Sn$_{3}$Os$_{4}$Ru$_{4}$W$_{12}$Ta$_{4}$Ti$_{3}$ (Amm2) was studied in r2SCAN, with independent particles, where its extinction coefficient k of the film at 248 nm equals 2.87 and its film refractive index at 248 nm equals 2.84. ordered Sr$_{0.5}$Ca$_{0.5}$Te (R-3m) was studied in r2SCAN with the gap of HSE06, with independent particles, where its extinction coefficient k of the film at 248 nm equals 1.39 and its film refractive index at 248 nm equals 2.82. Within r2SCAN+D4, with independent particles, Li$_{2}$LuCu$_{2}$Te$_{4}$ (lithium lutetium copper telluride) (R-3m) is found to have an extinction coefficient k of the film at 248 nm of 1.59 and a film refractive index at 248 nm of 2.74. Within r2SCAN+U with the gap of HSE06, with independent particles, Ni$_{3}$PdPt$_{2}$O$_{9}$ (nickel palladium platinum oxide) (P-3) is found to have an extinction coefficient k of the film at 248 nm of 1.58 and a film refractive index at 248 nm of 2.77. Within r2SCAN with the gap of HSE06, with independent particles, Au3Si4P4H (R3m) is found to have an extinction coefficient k of the film at 248 nm of 2.50 and a film refractive index at 248 nm of 3.32. Within r2SCAN with the gap of HSE06, with independent particles, ScWB$_{4}$ (scandium tungsten boride) (Pbam) is found to have an extinction coefficient k of the film at 248 nm of 2.07 and a film refractive index at 248 nm of 2.36. Within r2SCAN+U with the gap of HSE06, with independent particles, tetragonal scheelite BiVO4 (I41/a) is found to have an extinction coefficient k of the film at 248 nm of 1.05 and a film refractive index at 248 nm of 2.93. Within r2SCAN, with independent particles, SnTi$_{3}$C$_{2}$ MAX phase is found to have an extinction coefficient k of the film at 248 nm of 2.63 and a film refractive index at 248 nm of 2.05. Within r2SCAN+rVV10 with the gap of HSE06, with independent particles, V$_{3}$SbO$_{10}$ (P1) is found to have an extinction coefficient k of the film at 248 nm of 1.75 and a film refractive index at 248 nm of 2.73. Within r2SCAN+rVV10 with the gap of HSE06, with independent particles, Y$_{2}$Bi$_{12}$O$_{26}$Te$_{5}$Se$_{2}$ (Fmm2) is found to have an extinction coefficient k of the film at 248 nm of 1.59 and a film refractive index at 248 nm of 2.85. Ti$_{3}$Mn$_{5}$Ge$_{2}$O$_{20}$ (P2/c) was studied in r2SCAN+U with the gap of HSE06, with independent particles, where its extinction coefficient k of the film at 248 nm equals 1.56 and its film refractive index at 248 nm equals 3.08. La$_{2}$RuN$_{3}$ (lanthanum ruthenium nitride) (C2/c) was studied in r2SCAN+rVV10, with independent particles, where its extinction coefficient k of the film at 248 nm equals 1.52 and its film refractive index at 248 nm equals 2.26. Within r2SCAN+rVV10, with independent particles, intermetallic Ta$_{4}$W$_{3}$Sn (Im-3m) is found to have an extinction coefficient k of the film at 248 nm of 2.86 and a film refractive index at 248 nm of 2.65. cubic pyrochlore Nb$_{2}$Cd$_{2}$O$_{7}$ was studied in r2SCAN with the gap of HSE06, with independent particles, where its extinction coefficient k of the film at 248 nm equals 1.17 and its film refractive index at 248 nm equals 3.72. Within r2SCAN, with independent particles, Ta2WRu (Fm-3m) is found to have an extinction coefficient k of the film at 248 nm of 3.15 and a film refractive index at 248 nm of 2.64. Within r2SCAN+U with the gap of HSE06, with independent particles, NbTiO$_{3}$N (C2/m) is found to have an extinction coefficient k of the film at 248 nm of 1.52 and a film refractive index at 248 nm of 2.84.